First-principles data

PBEsol predicts that Mo substituting for Al at the Σ3 (111)[1-10] symmetric tilt grain boundary in CsCl-type IrAl (one solute atom per 0.62 nm²) (remark: not checked against measurements) has an energy of the solute at its most stable segregation site minus that on a substitutional site in bulk IrAl of -2.47 eV.